First-principles data

- Pb15Tm8MgSb8O48 in P1: r2SCANh ΔEf -2.12 eV atom⁻¹
- W24Mo7Sn in Fm-3m: PBEsol ΔEf 0.04 eV atom⁻¹
- fergusonite LuNbO4 in C2/c: HSE06 ΔEf -3.25 eV atom⁻¹
- trigonal GeSb4Te7: r2SCAN+rVV10 ΔEf -0.12 eV atom⁻¹ [expt.: formation enthalpy = -0.11687 eV/atom (layered tetradymite-like, 298 K, silver-saturated, extrapolated from 455-505 K, EMF of galvanic cells)]